Relaxed structures from a DFT study of the etch step (*N)SiF3 + HCl(g) → *NH + SiClF3(g) (HCl breaking the last Si-N back bond; once the site has reacted with 2 HF) on amorphous Si3N4 with 4.3 NH2 and 4.3 NH per nm²

They can include metastable forms, forms that only their symmetry keeps from distorting, and reference structures, such as a clean host or a free molecule. Many lattices were held, and may come from another functional. Learned potentials proposed many of the starting structures, and made any amorphous part.

A slab (1 Cl, 3 F, 29 H, 45 N and 31 Si atoms), relaxed in r2SCAN+rVV10 with the first 39 atoms held:
109
Lattice="10.7284 0 0 0.5929 10.8538 0 0 0 25" pbc="T T F"
H 2.188 4.547 6
H 5.754 2.33 6.18
H 10.494 4.261 6.169
H 3.997 7.335 6.398
H 6.981 8.052 6.418
H 3.483 2.948 6.589
H 6.258 10.457 6.727
H 5.228 4.859 6.786
Si 1.007 4.577 6.898
H 1.956 8.568 7.009
H 10.335 1.802 7.179
N 3.734 6.919 7.282
Si 5.192 1.868 7.478
N 3.711 2.662 7.536
N 8.811 6.255 7.483
H 2.967 10.382 7.474
N 5.474 0.144 7.553
H 8.732 0.884 7.606
H 11.187 8.916 7.608
N 0.959 6.191 7.706
Si 7.428 7.49 7.714
N 8.138 0.096 7.828
Si 4.791 5.75 7.882
Si 2.231 7.385 7.867
N 10.335 8.554 8.019
N 1.193 3.546 8.275
Si 10.277 6.88 8.401
N 3.258 10.443 8.433
Si 10.619 2.415 8.501
N 6.178 6.616 8.522
Si 6.697 0.455 8.707
N 6.376 2.136 8.839
Si 2.889 3.427 8.774
Si 9.291 9.658 8.783
Si 8.696 4.95 8.914
N 7.897 8.588 8.904
N 9.094 3.269 8.985
N 3.942 4.813 9.137
N 2.371 7.853 9.543
Si 2.26 0.786 9.639
N 0.542 1.152 9.59
Si 3.488 9.263 9.634
Si 7.473 3.042 9.838
N 9.802 5.971 9.787
N 7.27 4.745 9.862
N 3.088 2.246 9.989
N 4.982 8.625 9.975
Si 6.649 8.916 10.046
Si 6.445 6.2 10.208
N 7.108 10.536 10.339
N 9.66 10.456 10.309
Si 3.925 5.097 10.82
Si 10.499 0.281 10.9
N 3.413 10.551 10.863
Si 1.95 7.093 11.09
N 7.08 7.573 11.067
N 2.284 5.373 11.244
N 5.03 6.274 11.234
N 7.699 2.553 11.478
Si 9.997 5.818 11.451
Si 8.426 10.344 11.517
Si 3.64 2.434 11.622
N 4.581 3.802 11.642
Si 4.714 7.922 11.58
N 0.988 9.776 11.735
N 11.104 7.105 11.769
N 10.481 4.185 11.871
N 3.051 7.964 12.142
N 4.742 1.264 12.228
N 10.232 1.414 12.169
Si 4.49 10.643 12.246
Si 9.323 2.873 12.322
Si 1.419 4.266 12.271
N 8.96 8.891 12.413
H 1.457 2.043 12.513
N 2.191 2.763 12.531
H 5.097 3.996 12.501
N 8.66 6.018 12.485
Si 10.642 8.619 12.497
N 5.418 9.223 12.478
Si 6.437 1.81 12.567
Si 7.904 7.532 12.551
N 7.381 0.42 12.887
Si 2.191 9.321 12.898
H 10.249 0.947 13.071
H 8.9 5.696 13.428
H 5.785 9.025 13.413
N 3.265 10.517 13.52
H 7.883 10.713 13.725
N 6.145 2.894 13.858
N 1.6 5.083 13.939
H 2.189 5.915 13.86
N 0.905 8.795 13.929
N 9.064 3.105 13.991
N 7.036 7.638 14.051
H 6.457 6.825 14.245
H 6.959 3.337 14.27
H 0.695 5.416 14.428
H 5.446 2.627 14.538
H 9.405 3.916 14.501
H 8.889 2.323 14.604
H 2.053 4.435 14.583
H 0.896 8.138 14.7
H 7.695 7.7 14.827
Si 2.449 0.426 14.988
F 1.1 1.244 15.082
F 3.616 1.458 15.272
Cl 9.938 6.073 15.423
F 3.023 10.28 16.203

A slab (3 F, 28 H, 45 N and 31 Si atoms), relaxed in r2SCAN+rVV10 with the first 39 atoms held:
107
Lattice="10.7284 0 0 0.5929 10.8538 0 0 0 25" pbc="T T F"
H 2.188 4.547 6
H 5.754 2.33 6.18
H 10.494 4.261 6.169
H 3.997 7.335 6.398
H 6.981 8.052 6.418
H 3.483 2.948 6.589
H 6.258 10.457 6.727
H 5.228 4.859 6.786
Si 1.007 4.577 6.898
H 1.956 8.568 7.009
H 10.335 1.802 7.179
N 3.734 6.919 7.282
Si 5.192 1.868 7.478
N 3.711 2.662 7.536
N 8.811 6.255 7.483
H 2.967 10.382 7.474
N 5.474 0.144 7.553
H 8.732 0.884 7.606
H 11.187 8.916 7.608
N 0.959 6.191 7.706
Si 7.428 7.49 7.714
N 8.138 0.096 7.828
Si 4.791 5.75 7.882
Si 2.231 7.385 7.867
N 10.335 8.554 8.019
N 1.193 3.546 8.275
Si 10.277 6.88 8.401
N 3.258 10.443 8.433
Si 10.619 2.415 8.501
N 6.178 6.616 8.522
Si 6.697 0.455 8.707
N 6.376 2.136 8.839
Si 2.889 3.427 8.774
Si 9.291 9.658 8.783
Si 8.696 4.95 8.914
N 7.897 8.588 8.904
N 9.094 3.269 8.985
N 3.942 4.813 9.137
N 2.371 7.853 9.543
Si 2.262 0.788 9.637
N 0.54 1.149 9.588
Si 3.487 9.259 9.634
Si 7.471 3.045 9.83
N 9.794 5.979 9.783
N 7.272 4.746 9.867
N 3.092 2.243 9.986
N 4.988 8.628 9.981
Si 6.654 8.911 10.049
Si 6.443 6.199 10.206
N 9.662 10.443 10.315
N 7.111 10.533 10.342
Si 3.915 5.096 10.827
Si 10.5 0.285 10.898
N 3.411 10.551 10.863
Si 1.965 7.072 11.097
N 7.097 7.564 11.07
N 5.032 6.273 11.234
N 2.286 5.363 11.267
Si 10.03 5.792 11.438
N 7.698 2.557 11.472
Si 8.426 10.337 11.518
Si 3.635 2.442 11.623
N 4.603 3.795 11.624
Si 4.712 7.921 11.582
N 11.105 7.111 11.744
N 0.982 9.788 11.748
N 10.496 4.155 11.785
N 3.055 7.979 12.128
N 4.748 1.267 12.226
N 10.23 1.416 12.166
Si 4.494 10.648 12.237
Si 9.339 2.887 12.257
Si 1.416 4.278 12.38
N 8.96 8.886 12.438
Si 6.437 1.81 12.55
H 1.48 2.038 12.527
N 2.211 2.756 12.545
H 5.076 4.008 12.499
N 8.732 6.039 12.52
Si 10.649 8.611 12.479
N 5.424 9.227 12.475
Si 7.917 7.518 12.556
N 7.388 0.425 12.882
Si 2.203 9.322 12.881
H 10.182 0.937 13.061
H 8.66 5.38 13.288
H 5.73 9.027 13.427
N 3.272 10.515 13.52
H 7.881 10.724 13.721
N 6.175 2.88 13.86
N 9.073 3.264 13.932
N 0.914 8.779 13.924
N 1.32 4.911 13.987
N 7.021 7.588 14.045
H 1.127 5.899 14.088
H 6.945 3.412 14.242
H 9.921 3.659 14.34
H 6.499 6.756 14.298
H 8.744 2.513 14.529
H 5.457 2.65 14.533
H 2.072 4.64 14.608
H 1.012 8.092 14.66
H 7.565 7.883 14.846
Si 2.436 0.442 14.972
F 1.079 1.246 15.066
F 3.605 1.462 15.286
F 2.995 10.298 16.197

A slab (1 Cl, 3 F, 29 H, 45 N and 31 Si atoms), relaxed in r2SCAN+rVV10 with the first 39 atoms held:
109
Lattice="10.7284 0 0 0.5929 10.8538 0 0 0 25" pbc="T T F"
H 2.188 4.547 6
H 5.754 2.33 6.18
H 10.494 4.261 6.169
H 3.997 7.335 6.398
H 6.981 8.052 6.418
H 3.483 2.948 6.589
H 6.258 10.457 6.727
H 5.228 4.859 6.786
Si 1.007 4.577 6.898
H 1.956 8.568 7.009
H 10.335 1.802 7.179
N 3.734 6.919 7.282
Si 5.192 1.868 7.478
N 3.711 2.662 7.536
N 8.811 6.255 7.483
H 2.967 10.382 7.474
N 5.474 0.144 7.553
H 8.732 0.884 7.606
H 11.187 8.916 7.608
N 0.959 6.191 7.706
Si 7.428 7.49 7.714
N 8.138 0.096 7.828
Si 4.791 5.75 7.882
Si 2.231 7.385 7.867
N 10.335 8.554 8.019
N 1.193 3.546 8.275
Si 10.277 6.88 8.401
N 3.258 10.443 8.433
Si 10.619 2.415 8.501
N 6.178 6.616 8.522
Si 6.697 0.455 8.707
N 6.376 2.136 8.839
Si 2.889 3.427 8.774
Si 9.291 9.658 8.783
Si 8.696 4.95 8.914
N 7.897 8.588 8.904
N 9.094 3.269 8.985
N 3.942 4.813 9.137
N 2.371 7.853 9.543
Si 2.261 0.787 9.639
N 0.542 1.152 9.59
Si 3.487 9.263 9.634
Si 7.473 3.041 9.838
N 9.802 5.971 9.787
N 7.27 4.745 9.862
N 3.088 2.246 9.989
N 4.983 8.626 9.978
Si 6.65 8.916 10.046
Si 6.445 6.2 10.208
N 7.108 10.536 10.339
N 9.66 10.456 10.309
Si 3.924 5.098 10.82
Si 10.5 0.281 10.9
N 3.413 10.551 10.862
Si 1.95 7.094 11.09
N 7.081 7.573 11.068
N 2.283 5.373 11.242
N 5.03 6.274 11.233
N 7.698 2.552 11.479
Si 9.996 5.817 11.452
Si 8.427 10.345 11.516
Si 3.639 2.435 11.623
N 4.579 3.803 11.644
Si 4.716 7.923 11.582
N 0.988 9.776 11.735
N 11.104 7.104 11.77
N 10.48 4.185 11.873
N 3.051 7.964 12.142
N 4.742 1.265 12.228
N 10.232 1.414 12.168
Si 4.49 10.644 12.245
Si 9.323 2.872 12.323
Si 1.418 4.267 12.271
N 8.96 8.892 12.413
H 1.454 2.044 12.509
N 2.189 2.763 12.531
H 5.097 3.997 12.501
N 8.66 6.018 12.487
Si 10.642 8.619 12.497
N 5.419 9.224 12.48
Si 6.437 1.81 12.567
Si 7.905 7.533 12.552
N 7.381 0.42 12.887
Si 2.192 9.321 12.898
H 10.253 0.948 13.071
H 8.901 5.696 13.43
H 5.77 9.027 13.42
N 3.265 10.518 13.52
H 7.881 10.712 13.724
H 2.155 5.947 13.842
N 6.145 2.894 13.859
N 1.6 5.093 13.934
N 0.905 8.793 13.929
N 9.064 3.101 13.991
N 7.043 7.637 14.055
H 6.957 3.336 14.273
H 6.499 6.805 14.269
H 0.692 5.396 14.439
H 5.44 2.631 14.536
H 9.401 3.912 14.504
H 8.887 2.317 14.602
H 2.091 4.465 14.571
H 0.899 8.138 14.702
H 7.702 7.741 14.824
Si 2.449 0.425 14.989
F 1.079 1.206 15.095
F 3.593 1.485 15.259
Cl 9.936 6.04 15.436
F 3.067 10.28 16.206

A slab (3 F, 28 H, 45 N and 31 Si atoms), relaxed in r2SCAN+rVV10 with the first 39 atoms held:
107
Lattice="10.7284 0 0 0.5929 10.8538 0 0 0 25" pbc="T T F"
H 2.188 4.547 6
H 5.754 2.33 6.18
H 10.494 4.261 6.169
H 3.997 7.335 6.398
H 6.981 8.052 6.418
H 3.483 2.948 6.589
H 6.258 10.457 6.727
H 5.228 4.859 6.786
Si 1.007 4.577 6.898
H 1.956 8.568 7.009
H 10.335 1.802 7.179
N 3.734 6.919 7.282
Si 5.192 1.868 7.478
N 3.711 2.662 7.536
N 8.811 6.255 7.483
H 2.967 10.382 7.474
N 5.474 0.144 7.553
H 8.732 0.884 7.606
H 11.187 8.916 7.608
N 0.959 6.191 7.706
Si 7.428 7.49 7.714
N 8.138 0.096 7.828
Si 4.791 5.75 7.882
Si 2.231 7.385 7.867
N 10.335 8.554 8.019
N 1.193 3.546 8.275
Si 10.277 6.88 8.401
N 3.258 10.443 8.433
Si 10.619 2.415 8.501
N 6.178 6.616 8.522
Si 6.697 0.455 8.707
N 6.376 2.136 8.839
Si 2.889 3.427 8.774
Si 9.291 9.658 8.783
Si 8.696 4.95 8.914
N 7.897 8.588 8.904
N 9.094 3.269 8.985
N 3.942 4.813 9.137
N 2.371 7.853 9.543
Si 2.262 0.788 9.637
N 0.54 1.149 9.589
Si 3.487 9.259 9.634
Si 7.471 3.045 9.83
N 9.794 5.979 9.782
N 7.272 4.746 9.867
N 3.092 2.243 9.987
N 4.988 8.629 9.982
Si 6.654 8.911 10.049
Si 6.443 6.199 10.206
N 9.662 10.443 10.316
N 7.111 10.534 10.343
Si 3.916 5.095 10.827
Si 10.5 0.285 10.899
N 3.41 10.551 10.863
Si 1.965 7.071 11.097
N 7.098 7.564 11.07
N 5.033 6.273 11.234
N 2.287 5.362 11.27
Si 10.031 5.792 11.437
N 7.698 2.556 11.472
Si 8.426 10.337 11.518
Si 3.636 2.442 11.623
N 4.605 3.793 11.622
Si 4.713 7.921 11.581
N 11.106 7.11 11.744
N 0.982 9.788 11.748
N 10.497 4.154 11.784
N 3.055 7.978 12.128
N 4.748 1.266 12.226
N 10.229 1.416 12.166
Si 4.494 10.647 12.236
Si 9.339 2.888 12.257
Si 1.417 4.276 12.382
N 8.96 8.886 12.438
Si 6.436 1.811 12.55
H 1.484 2.036 12.532
N 2.214 2.756 12.547
H 5.073 4.008 12.5
N 8.733 6.038 12.519
Si 10.649 8.611 12.479
N 5.425 9.226 12.476
Si 7.918 7.517 12.556
N 7.389 0.426 12.883
Si 2.202 9.321 12.881
H 10.18 0.937 13.061
H 8.66 5.378 13.286
H 5.722 9.024 13.429
N 3.273 10.513 13.52
H 7.88 10.725 13.722
N 6.173 2.88 13.86
N 9.071 3.266 13.931
N 0.915 8.776 13.924
N 1.312 4.904 13.99
N 7.023 7.584 14.045
H 1.099 5.888 14.092
H 6.942 3.414 14.242
H 9.921 3.655 14.34
H 6.524 6.743 14.313
H 8.737 2.516 14.526
H 5.451 2.654 14.53
H 2.07 4.648 14.61
H 1.014 8.089 14.658
H 7.556 7.913 14.841
Si 2.438 0.433 14.975
F 1.082 1.239 15.076
F 3.609 1.45 15.293
F 2.997 10.282 16.195

A slab (1 Cl, 3 F, 29 H, 45 N and 31 Si atoms), relaxed in r2SCAN+rVV10 with the first 39 atoms held:
109
Lattice="10.7284 0 0 0.5929 10.8538 0 0 0 25" pbc="T T F"
H 2.188 4.547 6
H 5.754 2.33 6.18
H 10.494 4.261 6.169
H 3.997 7.335 6.398
H 6.981 8.052 6.418
H 3.483 2.948 6.589
H 6.258 10.457 6.727
H 5.228 4.859 6.786
Si 1.007 4.577 6.898
H 1.956 8.568 7.009
H 10.335 1.802 7.179
N 3.734 6.919 7.282
Si 5.192 1.868 7.478
N 3.711 2.662 7.536
N 8.811 6.255 7.483
H 2.967 10.382 7.474
N 5.474 0.144 7.553
H 8.732 0.884 7.606
H 11.187 8.916 7.608
N 0.959 6.191 7.706
Si 7.428 7.49 7.714
N 8.138 0.096 7.828
Si 4.791 5.75 7.882
Si 2.231 7.385 7.867
N 10.335 8.554 8.019
N 1.193 3.546 8.275
Si 10.277 6.88 8.401
N 3.258 10.443 8.433
Si 10.619 2.415 8.501
N 6.178 6.616 8.522
Si 6.697 0.455 8.707
N 6.376 2.136 8.839
Si 2.889 3.427 8.774
Si 9.291 9.658 8.783
Si 8.696 4.95 8.914
N 7.897 8.588 8.904
N 9.094 3.269 8.985
N 3.942 4.813 9.137
N 2.371 7.853 9.543
Si 2.272 0.792 9.636
N 0.549 1.155 9.587
Si 3.486 9.258 9.636
Si 7.469 3.053 9.818
N 9.791 5.978 9.784
N 7.272 4.748 9.867
N 3.104 2.25 9.992
N 4.989 8.638 9.98
Si 6.652 8.912 10.055
Si 6.438 6.204 10.207
N 7.116 10.539 10.344
N 9.668 10.455 10.307
Si 3.914 5.087 10.826
Si 10.513 0.28 10.89
N 3.412 10.558 10.86
Si 1.969 7.067 11.1
N 7.092 7.566 11.078
N 5.016 6.281 11.195
N 2.285 5.354 11.277
Si 10.019 5.8 11.443
N 7.681 2.566 11.473
Si 8.44 10.334 11.512
Si 3.62 2.465 11.635
Si 4.71 7.916 11.586
N 4.621 3.806 11.681
N 11.103 7.112 11.734
N 0.986 9.787 11.743
N 10.474 4.158 11.801
N 3.052 7.988 12.117
N 4.734 1.273 12.224
N 10.222 1.404 12.159
Si 4.481 10.639 12.237
Si 9.35 2.876 12.262
Si 1.402 4.293 12.412
N 8.965 8.894 12.422
Si 6.414 1.776 12.462
N 8.731 6.06 12.536
Si 10.652 8.611 12.473
N 5.424 9.231 12.471
H 1.512 2.041 12.634
N 2.214 2.779 12.562
H 4.722 4.22 12.626
Si 7.9 7.537 12.578
N 7.379 0.432 12.884
Si 2.199 9.316 12.888
H 10.193 0.913 13.048
H 8.65 5.439 13.33
H 5.757 9.022 13.416
N 3.266 10.517 13.517
H 7.796 10.679 13.676
N 0.906 8.778 13.922
N 6.308 2.74 14.013
N 9.076 3.144 13.974
N 1.252 4.914 14.011
H 5.7 3.618 14.084
H 0.893 5.86 14.078
N 7.02 7.652 14.053
H 7.274 3.069 14.244
H 9.825 3.731 14.348
H 6.355 6.904 14.278
H 9.095 2.286 14.521
H 2.122 4.869 14.54
Cl 4.745 5.252 14.539
H 1.012 8.093 14.658
H 5.957 2.145 14.765
H 7.583 7.853 14.871
Si 2.52 0.387 15.012
F 1.231 1.289 15.151
F 3.784 1.292 15.312
F 3.02 10.2 16.192

A slab (3 F, 28 H, 45 N and 31 Si atoms), relaxed in r2SCAN+rVV10 with the first 39 atoms held:
107
Lattice="10.7284 0 0 0.5929 10.8538 0 0 0 25" pbc="T T F"
H 2.188 4.547 6
H 5.754 2.33 6.18
H 10.494 4.261 6.169
H 3.997 7.335 6.398
H 6.981 8.052 6.418
H 3.483 2.948 6.589
H 6.258 10.457 6.727
H 5.228 4.859 6.786
Si 1.007 4.577 6.898
H 1.956 8.568 7.009
H 10.335 1.802 7.179
N 3.734 6.919 7.282
Si 5.192 1.868 7.478
N 3.711 2.662 7.536
N 8.811 6.255 7.483
H 2.967 10.382 7.474
N 5.474 0.144 7.553
H 8.732 0.884 7.606
H 11.187 8.916 7.608
N 0.959 6.191 7.706
Si 7.428 7.49 7.714
N 8.138 0.096 7.828
Si 4.791 5.75 7.882
Si 2.231 7.385 7.867
N 10.335 8.554 8.019
N 1.193 3.546 8.275
Si 10.277 6.88 8.401
N 3.258 10.443 8.433
Si 10.619 2.415 8.501
N 6.178 6.616 8.522
Si 6.697 0.455 8.707
N 6.376 2.136 8.839
Si 2.889 3.427 8.774
Si 9.291 9.658 8.783
Si 8.696 4.95 8.914
N 7.897 8.588 8.904
N 9.094 3.269 8.985
N 3.942 4.813 9.137
N 2.371 7.853 9.543
Si 2.262 0.788 9.638
N 0.541 1.149 9.588
Si 3.488 9.259 9.633
Si 7.471 3.044 9.83
N 9.794 5.98 9.782
N 7.272 4.746 9.868
N 3.093 2.243 9.986
N 4.989 8.628 9.979
Si 6.655 8.911 10.05
Si 6.443 6.199 10.206
N 9.664 10.444 10.315
N 7.113 10.533 10.343
Si 3.919 5.093 10.828
Si 10.502 0.286 10.899
N 3.413 10.55 10.862
Si 1.969 7.069 11.098
N 7.097 7.563 11.071
N 5.032 6.273 11.234
N 2.291 5.359 11.278
Si 10.033 5.79 11.436
N 7.7 2.554 11.472
Si 8.429 10.335 11.517
Si 3.645 2.443 11.619
N 4.62 3.791 11.611
Si 4.713 7.922 11.579
N 11.109 7.108 11.742
N 0.984 9.786 11.744
N 10.497 4.15 11.775
N 3.057 7.979 12.127
N 4.753 1.265 12.223
N 10.232 1.414 12.168
Si 4.497 10.648 12.235
Si 9.341 2.885 12.255
Si 1.413 4.273 12.382
N 8.964 8.883 12.434
H 5.089 4.004 12.489
N 8.744 6.042 12.526
Si 10.653 8.609 12.476
N 5.428 9.227 12.471
Si 6.441 1.807 12.55
H 1.519 2.033 12.591
N 2.232 2.766 12.554
Si 7.921 7.516 12.555
N 7.391 0.422 12.883
Si 2.204 9.323 12.878
H 10.176 0.932 13.061
H 8.645 5.366 13.277
H 5.75 9.031 13.418
N 3.273 10.517 13.517
H 7.884 10.719 13.721
N 6.175 2.879 13.858
N 9.073 3.266 13.928
N 0.918 8.775 13.922
N 1.276 4.884 13.996
N 7.019 7.594 14.042
H 1.008 5.854 14.104
H 6.943 3.41 14.246
H 9.926 3.655 14.333
H 6.441 6.79 14.261
H 8.74 2.517 14.524
H 5.447 2.657 14.522
H 2.044 4.667 14.617
H 1.024 8.084 14.653
H 7.582 7.813 14.855
Si 2.468 0.411 14.99
F 1.128 1.239 15.116
F 3.657 1.408 15.306
F 3.028 10.238 16.19
